Simulation summary

ordered Zn0.75Cd0.25S (P6_3mc) | mBEEF (remark: doubtful: it includes the strain energy of another functional's geometry) | E_mix (ref. CdS and ZnS, both P63mc): 12.75 meV per atom